Compound	Space group	System	Theory	Remark	Result
Al6AsPN4	No. 8	-	MACE-MPA-0 (machine-learned potential)	-	compression modulus 143 GPa
NiPdGeSi	No. 31	-	PBE	-	mean atomic volume 14.5 Å³/atom
cubic SrF2	Fm-3m	(311) surface, 13.9 Å film	HSE06	doubtful: the cell's symmetry or starting geometry may have kept it from a lower structure	electron affinity χ 1.31 eV
MnP2SnS6	No. 5	two-dimensional structure, thickness of 2 layers	r2SCAN+rVV10	-	ionisation energy 5.69 eV